First-principles data

| Formula | Symmetry | Theory | Result |
|---|---|---|---|
| Ca2SnIrO6 | No. 14 | r2SCAN | rms vibrational amplitude of calcium along a single axis at T = 0 K 0.047 Å; rms vibrational amplitude of tin along a single axis at T = 0 K 0.029 Å; rms vibrational amplitude of iridium along a single axis at T = 0 K 0.025 Å; rms vibrational amplitude of oxygen along a single axis at T = 0 K 0.056 Å |
| U4CoGa12 | No. 229 | r2SCAN | rms vibrational amplitude of uranium along a single axis at T = 0 K 0.028 Å; rms vibrational amplitude of cobalt along a single axis at T = 0 K 0.043 Å; rms vibrational amplitude of gallium along a single axis at T = 0 K 0.043 Å |
| VMnAs | P4/nmm | r2SCAN | rms vibrational amplitude of vanadium along a single axis at T = 0 K 0.041 Å; rms vibrational amplitude of manganese along a single axis at T = 0 K 0.047 Å; rms vibrational amplitude of arsenic along a single axis at T = 0 K 0.038 Å |
| Cu2P7 | No. 12 | r2SCAN | rms vibrational amplitude of copper along a single axis at T = 0 K 0.046 Å; rms vibrational amplitude of phosphorus along a single axis at T = 0 K 0.047 Å |
| GdS2 | P21/c | r2SCAN | rms vibrational amplitude of gadolinium along a single axis at T = 0 K 0.035 Å; rms vibrational amplitude of sulfur along a single axis at T = 0 K 0.051 Å |
| LiRhS2 | No. 164 | r2SCAN | rms vibrational amplitude of lithium along a single axis at T = 0 K 0.103 Å; rms vibrational amplitude of rhodium along a single axis at T = 0 K 0.033 Å; rms vibrational amplitude of sulfur along a single axis at T = 0 K 0.047 Å |
| pyrochlore thulium titanate | - | r2SCAN | rms vibrational amplitude of thulium along a single axis at T = 0 K 0.040 Å; rms vibrational amplitude of titanium along a single axis at T = 0 K 0.045 Å; rms vibrational amplitude of oxygen along a single axis at T = 0 K 0.056 Å |
| In3GeO6 | No. 36 | r2SCAN | rms vibrational amplitude of indium along a single axis at T = 0 K 0.035 Å; rms vibrational amplitude of germanium along a single axis at T = 0 K 0.037 Å; rms vibrational amplitude of oxygen along a single axis at T = 0 K 0.060 Å |
| MgTi3N | Pm-3m | r2SCAN | rms vibrational amplitude of magnesium along a single axis at T = 0 K 0.051 Å; rms vibrational amplitude of titanium along a single axis at T = 0 K 0.043 Å; rms vibrational amplitude of nitrogen along a single axis at T = 0 K 0.053 Å |
| Cu2MnSnTe4 | No. 121 | r2SCAN+rVV10 | rms vibrational amplitude of copper along a single axis at T = 0 K 0.053 Å; rms vibrational amplitude of manganese along a single axis at T = 0 K 0.052 Å; rms vibrational amplitude of tin along a single axis at T = 0 K 0.041 Å; rms vibrational amplitude of tellurium along a single axis at T = 0 K 0.041 Å |
| MgZn2(AsO4)2 | No. 14 | r2SCAN | rms vibrational amplitude of magnesium along a single axis at T = 0 K 0.053 Å; rms vibrational amplitude of zinc along a single axis at T = 0 K 0.044 Å; rms vibrational amplitude of arsenic along a single axis at T = 0 K 0.036 Å; rms vibrational amplitude of oxygen along a single axis at T = 0 K 0.060 Å |
| NZP-type CaHf4(PO4)6 | - | r2SCAN | rms vibrational amplitude of calcium along a single axis at T = 0 K 0.058 Å; rms vibrational amplitude of hafnium along a single axis at T = 0 K 0.029 Å; rms vibrational amplitude of phosphorus along a single axis at T = 0 K 0.039 Å; rms vibrational amplitude of oxygen along a single axis at T = 0 K 0.063 Å |
| MgB12C2 | C2/c | r2SCAN | rms vibrational amplitude of magnesium along a single axis at T = 0 K 0.053 Å; rms vibrational amplitude of boron along a single axis at T = 0 K 0.049 Å; rms vibrational amplitude of carbon along a single axis at T = 0 K 0.046 Å |
| Ca4Ag3F12 | Im-3 | r2SCAN | rms vibrational amplitude of silver along a single axis at T = 0 K 0.052 Å; rms vibrational amplitude of calcium along a single axis at T = 0 K 0.050 Å; rms vibrational amplitude of fluorine along a single axis at T = 0 K 0.076 Å |
| La3BeVS7 | No. 173 | r2SCAN | rms vibrational amplitude of lanthanum along a single axis at T = 0 K 0.038 Å; rms vibrational amplitude of beryllium along a single axis at T = 0 K 0.070 Å; rms vibrational amplitude of vanadium along a single axis at T = 0 K 0.044 Å; rms vibrational amplitude of sulfur along a single axis at T = 0 K 0.052 Å |
| ZrSe2 | P63mc | r2SCAN+rVV10 | rms vibrational amplitude of zirconium along a single axis at T = 0 K 0.041 Å; rms vibrational amplitude of selenium along a single axis at T = 0 K 0.041 Å |
| Ba3CaMo2O9 | No. 5 | r2SCAN+U | rms vibrational amplitude of barium along a single axis at T = 0 K 0.038 Å; rms vibrational amplitude of calcium along a single axis at T = 0 K 0.042 Å; rms vibrational amplitude of molybdenum along a single axis at T = 0 K 0.031 Å; rms vibrational amplitude of oxygen along a single axis at T = 0 K 0.063 Å |
| GaTaO4 | C2/m | r2SCAN | rms vibrational amplitude of gallium along a single axis at T = 0 K 0.037 Å; rms vibrational amplitude of tantalum along a single axis at T = 0 K 0.027 Å; rms vibrational amplitude of oxygen along a single axis at T = 0 K 0.056 Å |
| americium(II) iodide (AmI2) | No. 14 | r2SCAN+rVV10 | rms vibrational amplitude of americium along a single axis at T = 0 K 0.039 Å; rms vibrational amplitude of iodine along a single axis at T = 0 K 0.046 Å |
| BiScO4 | No. 13 | r2SCAN | rms vibrational amplitude of bismuth along a single axis at T = 0 K 0.027 Å; rms vibrational amplitude of scandium along a single axis at T = 0 K 0.041 Å; rms vibrational amplitude of oxygen along a single axis at T = 0 K 0.056 Å |
| MnPtPaO6 | C2/c | r2SCAN | rms vibrational amplitude of manganese along a single axis at T = 0 K 0.039 Å; rms vibrational amplitude of platinum along a single axis at T = 0 K 0.026 Å; rms vibrational amplitude of protactinium along a single axis at T = 0 K 0.028 Å; rms vibrational amplitude of oxygen along a single axis at T = 0 K 0.055 Å |
| Hg2P3Cl | No. 15 | r2SCAN | rms vibrational amplitude of mercury along a single axis at T = 0 K 0.041 Å; rms vibrational amplitude of phosphorus along a single axis at T = 0 K 0.048 Å; rms vibrational amplitude of chlorine along a single axis at T = 0 K 0.067 Å |
| Sc4SeS5 | C2/m | r2SCAN | rms vibrational amplitude of scandium along a single axis at T = 0 K 0.048 Å; rms vibrational amplitude of selenium along a single axis at T = 0 K 0.040 Å; rms vibrational amplitude of sulfur along a single axis at T = 0 K 0.053 Å |
| Pd2ZrIn | No. 225 | r2SCAN | rms vibrational amplitude of palladium along a single axis at T = 0 K 0.047 Å; rms vibrational amplitude of zirconium along a single axis at T = 0 K 0.039 Å; rms vibrational amplitude of indium along a single axis at T = 0 K 0.039 Å |